First-principles data

- rocksalt Al$_{0.67}$Sc$_{0.33}$N co-doped with 4.17% Zn on the cation sublattice and 4.17% O on the anion sublattice, stress-free, Al$_{30}$Sc$_{16}$Zn$_2$N$_{46}$O$_2$ SQS supercell, one configuration: r2SCAN+rVV10 (remark: the same calculation in HSE06 missed its lab check) calculated bandgap energy (counting any defect levels) 1.7 eV
- Be and Zr co-doped wurtzite AlN (8.33% and 8.33% of cation sites, respectively), 0 GPa, one Al$_{40}$Be$_4$Zr$_4$N$_{48}$ quasirandom supercell, lowest of the unconstrained ferroelectric switching paths found, 48 formula units: HSE06 on r2SCAN+rVV10 geometries calculated bandgap energy (at the transition state) 3.5 eV
- rock salt-type Zn$_{0.67}$Mg$_{0.33}$O:Ca (8.33% of cations), stress-free, Zn$_{28}$Mg$_{16}$Ca$_4$O$_{48}$ SQS supercell, one configuration: GGA-PBEsol (remark: the same calculation in HSE06 missed its lab check) calculated bandgap energy (counting any defect levels) 1.8 eV
- C-doped monoclinic HfO$_2$ (P21/c) with C on 1.56% of anion sites and charge-compensating vacancies on 1.56% of O sites, fully relaxed Hf$_{32}$CO$_{62}$ supercell: HSE06 hybrid DFT (remark: not checked against measurements) calculated bandgap energy (counting any defect levels) 3.7 eV